Calculated properties

* amorphous Si85Sc9Ta6 oxynitride with 18% N: r2SCAN (remark: a learned potential made the glass) calculated band gap including tail states 2.790 eV
* amorphous Si26Ag23Se51: r²SCAN+rVV10 (remark: a learned potential made the glass) mass density 4.903 g cm⁻³, tensile modulus 31.337 GPa, average coordination number Z 3.747, bond length (mean) 2.526 angstrom, formation energy -0.235 eV per atom
* amorphous Co71B22Zr7: r2SCAN (remark: a learned potential made the glass; this method failed its lab check) lattice thermal conductivity κL at room temperature 0.85 W/mK
* glassy Bi2O3: r²SCAN+rVV10 (remark: a learned potential made the glass; this method failed its lab check; its conductivities tend to be low) Allen-Feldman thermal conductivity at 600 K 0.513 W/mK
* glassy Si–P–O (25.8 at.% Si, 6.5 at.% P and 67.7 at.% O): r2SCAN (remark: a learned potential made the glass) static dielectric constant 3.956
* glassy Si–Al–Hf–O–N (16.2 at.% Si, 12.5 at.% Al, 11.7 at.% Hf, 29.8 at.% O and 29.8 at.% N): r²SCAN+rVV10 (remark: a learned potential made the glass) minimum thermal conductivity κ_min at room temperature from the Cahill model 1.2 W/mK, Cahill-Pohl minimum thermal conductivity at high temperature 1.4 W/mK, longitudinal sound speed cL 6.38 km s⁻¹, transverse sound velocity vt 3.49 km s⁻¹
* amorphous SiO2, Pb on Si's site, mean over sites: HSE06 (remark: this method failed its lab check; a learned potential made the glass; HSE06 spreads holes too much in silica) effective correlation energy U_eff at q = -1 0.67 eV
* glassy Hf–Y–La–Al–O (17.5 at.% Hf, 9.1 at.% Y, 6.6 at.% La, 3.3 at.% Al and 63.5 at.% O): r²SCAN+rVV10 (remark: a learned potential made the glass) minimum thermal conductivity κ_min at room temperature from the Cahill model 0.87 W/mK, Cahill-Pohl minimum thermal conductivity at high temperature 0.96 W/mK, longitudinal sound speed cL 4.76 km s⁻¹, transverse sound velocity vt 2.51 km s⁻¹